NpNi₄Au (F-43m) by r²SCAN -> NN Ni–Ni separation 2.44 Å, shortest Ni–Au bond length 2.87 Å, shortest Np–Ni bond length 2.88 Å
Ti₄Rh₁₅Sn (P4/mmm) by r²SCAN -> shortest Ti–Rh bond length 2.66 Å, NN Rh–Rh separation 2.68 Å, shortest Rh–Sn bond length 2.72 Å
LaScCu₂Sn₂ (P-3m1) by r²SCAN -> shortest Cu–Sn bond length 2.62 Å, shortest Sc–Cu bond length 2.86 Å, shortest La–Sn bond length 3.32 Å
K₂Cu₂NiF₆ (C2/m) by r2SCAN+U -> shortest Cu–F bond length 1.90 Å, shortest Ni–F bond length 2.01 Å, shortest K–F bond length 2.62 Å
CsSrFeF₆ (Imma) by r2SCAN+U -> shortest Fe–F bond length 1.92 Å, shortest Sr–F bond length 2.35 Å, shortest Cs–F bond length 2.97 Å
NaC10NF14 (P-1) by r2SCAN+rVV10 -> shortest C–F bond length 1.32 Å, shortest C–N bond length 1.40 Å, shortest Na–F bond length 2.28 Å
NaAu₃TiSe₄ (P-43m) by r2SCAN+rVV10 -> shortest Ti–Se bond length 2.46 Å, shortest Au–Se bond length 2.59 Å, shortest Na–Se bond length 2.84 Å
CrW₂TeO₁₂ (P1) by r²SCAN -> shortest Cr–O bond length 1.62 Å, shortest W–O bond length 1.73 Å, shortest Te–O bond length 1.90 Å